Calculated properties

bare Ru(0001) versus methylated amorphous SiO2 (a model of SiOCH), with 2.8 Si-CH3 and 1.4 OH per nm², initial uptake of bis(ethylcyclopentadienyl)ruthenium after the inhibitor N,N-dimethylaniline (100 Pa; a layer with a one-molecule gap in each cell wherever it stays), precursor at 10 Pa by transition-state theory on rev-vdW-DF2//r2SCAN+rVV10 (no better than guessing on published processes) (remark: this method missed its lab check on sticking probabilities; first steps on ideal surfaces, not a film's selectivity; one patch of a glass that a learned potential made; the slab may have a lower form; this approach missed its lab check on selectivity; uptake on Ru(0001) is rough; uptake on SiOCH may be too high) => log10 uptake rate on Ru(0001) minus log10 uptake rate on SiOCH at 250 °C 17.8, log10 uptake rate on Ru(0001) minus log10 uptake rate on SiOCH at 350 °C 15.0